In experiments on unstrained IrBiSe (pyrite type, P213), a = 6.29 Å (298 K, ordered) and the density is 12.82 g/cm³ (298 K, ordered, X-ray density). With HSE06 hybrid DFT, we obtain for ullmannite-type IrBiSe (uniaxially strained by -1.6% along [111]) a lattice constant a of 6.293 Å, a density of 12.80 g/cm³, a mean distance to the nearest neighbour of 2.582 Å, a shortest distance from Se to its first shell of neighbours of 2.526 Å, a longest distance from Se to its first shell of neighbours of 2.724 Å and a mean transverse strain of 0.459 %. With r2SCAN meta-GGA, we obtain for Hf3TiPt6 (Amm2) (+0.5% biaxial strain in the (001) plane) a lattice constant a of 4.866 Å, a lattice constant b of 4.868 Å, a lattice constant c of 14.53 Å, a density of 16.92 g/cm³, a mean distance to the nearest neighbour of 2.722 Å and a shortest distance from Ti to its first shell of neighbours of 2.681 Å. Calculations on Mg6SnSiNF (F-43m) with r2SCAN meta-GGA yield a lattice constant a of 8.688 Å, a density of 3.298 g/cm³, a mean distance to the nearest neighbour of 2.302 Å, a shortest distance from Mg to its first shell of neighbours of 2.088 Å and a longest distance from Mg to its first shell of neighbours of 2.256 Å. With DFT (PBEsol), we obtain for MnFeCoNi (R3m) (+4.5% biaxial strain in the (0001) plane) a lattice constant a of 2.547 Å, a lattice constant c of 23.64 Å, a density of 8.563 g/cm³, a mean distance to the nearest neighbour of 2.437 Å, a shortest distance from Fe to its first shell of neighbours of 2.482 Å and a longest distance from Fe to its first shell of neighbours of 2.547 Å. With r2SCAN meta-GGA, we obtain for Al3P2As (C2/m) (Immm order) a lattice constant a of 6.241 Å, a lattice constant b of 10.92 Å, a lattice constant c of 3.583 Å, a density of 3.606 g/cm³ and a mean distance to the nearest neighbour of 2.507 Å. In experiments on Ag3AsS3 (R3c), a = 10.79, c = 8.69 Å (proustite) and the density is 5.6 g/cm³. With r2SCAN meta-GGA, we obtain for Ag3AsS3 (R3c) a lattice constant a of 10.71 Å, a lattice constant c of 9.151 Å, a density of 5.418 g/cm³ and a mean distance to the nearest neighbour of 2.348 Å. With r2SCAN meta-GGA, we obtain for NiAg₂CuO₄ (P2/m) a lattice constant a of 5.060 Å, a lattice constant b of 2.962 Å, a lattice constant c of 6.410 Å, a density of 7.257 g/cm³, a mean distance to the nearest neighbour of 1.966 Å and a β of the conventional cell of 106.8 °. With r2SCAN+D3(BJ), we obtain for C₇H₁₀O₅ (P1) (pressurized to 1 GPa) a lattice constant a of 4.929 Å, a lattice constant b of 5.308 Å, a lattice constant c of 7.029 Å, a density of 1.679 g/cm³, a mean distance to the nearest neighbour of 1.116 Å and a shortest distance from C to its first shell of neighbours of 1.089 Å.